Within r2SCAN+U and HSE06, AgMo₃O₆(PO₄)₂ (space group P2₁/m) is found to have a ν of the strongest IR band of 1012 cm⁻¹, an IIR of the strongest band of 3129 km/mol, a total integrated IR intensity of 21842 km/mol and a highest polar longitudinal optical phonon frequency of 1215 cm⁻¹.
barite-type EuSO₄ was studied in r2SCAN and HSE06, where its ν of the strongest IR band equals 1054 cm⁻¹, its IIR of the strongest band equals 895 km/mol, its total integrated IR intensity equals 3437 km/mol and its highest polar longitudinal optical phonon frequency equals 1258 cm⁻¹.
Cs₂KAl₃F₁₂ (space group R3̄m) was studied in r²SCAN, where its ν of the strongest IR band equals 539 cm⁻¹, its IIR of the strongest band equals 1484 km/mol, its total integrated IR intensity equals 5112 km/mol and its highest polar longitudinal optical phonon frequency equals 788 cm⁻¹.
MgZnTi2O6 (space group R3) was studied in r²SCAN, where its ν of the strongest IR band equals 534 cm⁻¹, its IIR of the strongest band equals 2755 km/mol, its total integrated IR intensity equals 11675 km/mol and its highest polar longitudinal optical phonon frequency equals 791 cm⁻¹.
AgZrF₅ (space group Immm) was studied in r²SCAN, where its ν of the strongest IR band equals 533 cm⁻¹, its IIR of the strongest band equals 807 km/mol, its total integrated IR intensity equals 2494 km/mol and its highest polar longitudinal optical phonon frequency equals 655 cm⁻¹.
La₂Hf₂O₅S₂ (space group I4/mmm) was studied in r²SCAN, where its ν of the strongest IR band equals 267 cm⁻¹, its IIR of the strongest band equals 2975 km/mol, its total integrated IR intensity equals 12062 km/mol and its highest polar longitudinal optical phonon frequency equals 962 cm⁻¹.
LiTbSe₂ (space group R3̄m) was studied in r²SCAN, where its ν of the strongest IR band equals 148 cm⁻¹, its IIR of the strongest band equals 880 km/mol, its total integrated IR intensity equals 1615 km/mol and its highest polar longitudinal optical phonon frequency equals 311 cm⁻¹.
Within r²SCAN, BaCaAlF7 (space group P2/c) is found to have a ν of the strongest IR band of 573 cm⁻¹, an IIR of the strongest band of 319 km/mol, a total integrated IR intensity of 2824 km/mol and a highest polar longitudinal optical phonon frequency of 688 cm⁻¹.